Formula	Space group	System	Theory	Remark	Result
HgNSe₃	No. 12	-	PBE+D3(BJ)	-	DOS near EF (about ±0.2 eV) 0.384 states/eV per atom
PtCoNiSi6	I4mm	at 6 GPa	DFT (PBE)	-	DOS near EF (about ±0.2 eV) 0.132 states/eV per atom
SrPbP	No. 187	at 4 GPa	PBEsol+D3(BJ)	-	DOS near EF (about ±0.2 eV) 0.376 states/eV per atom; average Fermi velocity 6.283 10⁵ m/s
W₆Mo	No. 69	+1.5% uniaxial strain along [010], other dimensions held	r²SCAN+rVV10	-	DOS near EF (about ±0.2 eV) 0.418 states/eV per atom; elastic strain energy 5.948 meV atom⁻¹; tension-positive uniaxial stress 8.075 GPa
TaMoIr₃Co₃	No. 38	+1.5% biaxial strain in the (010) plane, other dimensions held	DFT (PBEsol)	-	DOS near EF (about ±0.2 eV) 0.759 states/eV per atom; elastic strain energy 13.32 meV atom⁻¹; mean in-plane stress (negative in compression) 10.66 GPa
hcp Li	No. 194	+1.2% biaxial strain in the (11-20) plane	AM05	-	DOS near EF (about ±0.2 eV) 0.494 states/eV per atom; average Fermi velocity 7.867 10⁵ m/s
TiMoCN	P3m1	-	DFT (PBE)	-	DOS near EF (about ±0.2 eV) 0.892 states/eV per atom; average Fermi velocity 2.582 10⁵ m/s
Ba₂TiTaO₆	No. 123	-	DFT (PBE)	doubtful	DOS near EF (about ±0.2 eV) 0.233 states/eV per atom
C15 LaPt₂	No. 227	-	DFT (PBE)	-	DOS near EF (about ±0.2 eV) 0.384 states/eV per atom
anti-NiAs-type NbN	-	-	DFT (PBEsol)	-	DOS near EF (about ±0.2 eV) 0.207 states/eV per atom; average Fermi velocity 4.518 10⁵ m/s
Bi₂MnFeO₆	No. 123	-	PW91	-	DOS near EF (about ±0.2 eV) 0.395 states/eV per atom; spin polarisation near the Fermi level -43.62 %; maximum site-projected spin moment 3.285 μ_B
TiWMoSi₆	No. 42	-	WC	-	DOS near EF (about ±0.2 eV) 0.323 states/eV per atom
Pd₂Ni₂GeSi₃	No. 6	-	BLYP	-	DOS near EF (about ±0.2 eV) 0.321 states/eV per atom
Rb2Cu2Cl3Br3	Cm	-	SCAN	-	DOS near EF (about ±0.2 eV) 0.630 states/eV per atom
MgTaReZn	No. 216	-	DFT (r2SCAN)	-	DOS near EF (about ±0.2 eV) 0.452 states/eV per atom; average Fermi velocity 6.015 10⁵ m/s
Ir3Pt	Imm2	-	PW91	-	DOS near EF (about ±0.2 eV) 1.397 states/eV per atom; average Fermi velocity 3.541 10⁵ m/s